First-principles data

Crystal, Space group, System, Theory, "Resistivity times mean free path, ρλ (in the basal plane) [10⁻¹⁶ Ω m²]", "Resistivity times mean free path, ρλ (along c) [10⁻¹⁶ Ω m²]"
rhombohedral SrMg2Cu, R3m, on the lattice of SrMg2Pt, DFT (PBEsol), 10.60, 17.60